[r²SCAN+rVV10] wurtzite AlN(0001) film sandwiched between two Pt(111) electrodes under short-circuit boundary conditions, 8 cation planes thick, fcc Pt strained to fit the film, single domain, with 1/3 F added for each outermost cation at its top interface, polarized away from the top interface (remark: not checked against measurements; an interface reacted): polarization along the film normal for the mid-film geometry at zero electric field, with respect to the layered hexagonal structure = 136.4 μC/cm², electric flux density D at mid-thickness of the film = 137.5 μC/cm², relative change in out-of-plane lattice spacing from bulk to film center at the same in-plane lattice = 0.1 %